First-principles data

- MoPd12Sn3 intermetallic (#123): r2SCAN plasma frequency 2.47 eV, root mean square (RMS) electron velocity on the Fermi surface 3.34 ×10⁵ m/s, λ × ρ0 29.2 ×10⁻¹⁶ Ω m², ħω_p,min 1.82 eV, maximum plasma frequency 2.73 eV, best-axis ρλ 23.9 ×10⁻¹⁶ Ω m²
- NiPd2Pt2 intermetallic (#166): r2SCAN plasma frequency 6.58 eV, root mean square (RMS) electron velocity on the Fermi surface 5.40 ×10⁵ m/s, λ × ρ0 7.30 ×10⁻¹⁶ Ω m², ħω_p,min 4.03 eV, maximum plasma frequency 7.53 eV, best-axis ρλ 5.55 ×10⁻¹⁶ Ω m²
- MgAu14Sn intermetallic (#38): r2SCAN plasma frequency 5.81 eV, root mean square (RMS) electron velocity on the Fermi surface 8.77 ×10⁵ m/s, λ × ρ0 13.8 ×10⁻¹⁶ Ω m², ħω_p,min 5.54 eV, maximum plasma frequency 6.02 eV, best-axis ρλ 13.2 ×10⁻¹⁶ Ω m²
- Lu2In intermetallic (#194): r2SCAN plasma frequency 3.50 eV, root mean square (RMS) electron velocity on the Fermi surface 3.63 ×10⁵ m/s, λ × ρ0 16.2 ×10⁻¹⁶ Ω m², ħω_p,min 3.04 eV, maximum plasma frequency 4.28 eV, best-axis ρλ 10.9 ×10⁻¹⁶ Ω m²
- ordered W0.125Mo0.875 (#166): r2SCAN plasma frequency 7.39 eV, root mean square (RMS) electron velocity on the Fermi surface 7.98 ×10⁵ m/s, λ × ρ0 8.00 ×10⁻¹⁶ Ω m², ħω_p,min 7.38 eV, maximum plasma frequency 7.41 eV, best-axis ρλ 7.93 ×10⁻¹⁶ Ω m²
- Zr5Si2Sb (I4/mcm): r2SCAN plasma frequency 2.45 eV, root mean square (RMS) electron velocity on the Fermi surface 2.33 ×10⁵ m/s, λ × ρ0 21.1 ×10⁻¹⁶ Ω m², ħω_p,min 2.30 eV, maximum plasma frequency 2.71 eV, best-axis ρλ 16.2 ×10⁻¹⁶ Ω m²
- CaNi intermetallic (#63): r2SCAN plasma frequency 3.35 eV, root mean square (RMS) electron velocity on the Fermi surface 4.47 ×10⁵ m/s, λ × ρ0 20.3 ×10⁻¹⁶ Ω m², ħω_p,min 2.61 eV, maximum plasma frequency 4.08 eV, best-axis ρλ 12.4 ×10⁻¹⁶ Ω m²
- Y4Ag2In5 (P2/m): r2SCAN plasma frequency 3.89 eV, root mean square (RMS) electron velocity on the Fermi surface 4.66 ×10⁵ m/s, λ × ρ0 16.2 ×10⁻¹⁶ Ω m², ħω_p,min 3.13 eV, maximum plasma frequency 4.69 eV, best-axis ρλ 11.9 ×10⁻¹⁶ Ω m²
- NbPd4Al5 intermetallic (#123): r2SCAN plasma frequency 5.18 eV, root mean square (RMS) electron velocity on the Fermi surface 6.87 ×10⁵ m/s, λ × ρ0 13.4 ×10⁻¹⁶ Ω m², ħω_p,min 4.63 eV, maximum plasma frequency 5.44 eV, best-axis ρλ 12.1 ×10⁻¹⁶ Ω m²
- zirconium nitride Zr3N2 (#166): r2SCAN plasma frequency 2.82 eV, root mean square (RMS) electron velocity on the Fermi surface 3.40 ×10⁵ m/s, λ × ρ0 23.2 ×10⁻¹⁶ Ω m², ħω_p,min 2.51 eV, maximum plasma frequency 3.35 eV, best-axis ρλ 18.7 ×10⁻¹⁶ Ω m²
- La2MnIr2 intermetallic (#71): r2SCAN plasma frequency 2.84 eV, root mean square (RMS) electron velocity on the Fermi surface 3.15 ×10⁵ m/s, λ × ρ0 21.3 ×10⁻¹⁶ Ω m², ħω_p,min 2.38 eV, maximum plasma frequency 3.46 eV, best-axis ρλ 14.8 ×10⁻¹⁶ Ω m²
- lanthanum yttrium boride LaYB12 (#225): r2SCAN plasma frequency 5.83 eV, root mean square (RMS) electron velocity on the Fermi surface 10.5 ×10⁵ m/s, λ × ρ0 15.7 ×10⁻¹⁶ Ω m²